First-principles data

ordered Ga0.5Al0.5BN2(11-20) (space group P3m1, No. 156), 7.2 Å film
functional: DFT (PBEsol)
conduction band minimum below the vacuum level: 2.95 eV

fluorite cadmium(II) fluoride(110), 3.9 Å film
functional: DFT (PBEsol)
conduction band minimum below the vacuum level: 4.78 eV
experimental value: CdF2 (fluorite, Fm-3m): electron affinity = 4 eV (single crystal, photoemission yield)

A-type lutetium(III) oxide(10-11), 10.9 Å film
functional: revPBE+D3
conduction band minimum below the vacuum level: 1.22 eV
experimental value: Lu2O3 (Ia-3): electron affinity = 2 eV

Zn2CdHg3Te6(010) (space group Cm, No. 8), 13.4 Å film
functional: DFT (PBEsol)
conduction band minimum below the vacuum level: 4.16 eV

B1 caesium chloride(001), 3.5 Å film
functional: r2SCAN+D3(BJ)
conduction band minimum below the vacuum level: 0.71 eV

ordered PtSe0.75S0.75Te0.5, sheet
functional: SCAN
remark: doubtful
conduction band minimum below the vacuum level: 4.66 eV

ordered W0.5Mo0.5O2, sheet
functional: DFT (PBEsol)
conduction band minimum below the vacuum level: 5.34 eV

zinc-blende InSb (space group F-43m), (110) surface, 6.9 Å film
functional: DFT (PBEsol)
conduction band minimum below the vacuum level: 4.50 eV
experimental value: electron affinity = 4.59 eV (single crystal, (110) face, photoelectric threshold minus gap)